Computed values

Task: estimate the AM05 result for tetragonal lithium carbodiimide (space group #139).
Answer: reciprocal of the direction-averaged inverse hole effective mass 1.144 m_0

Task: estimate the SevenNet-0 (machine-learned potential) result for monoclinic AlO8Ta2Y (space group #3) (remark: without LO-TO splitting).
Answer: maximum zone-center phonon frequency (no LO-TO splitting) 796 cm⁻¹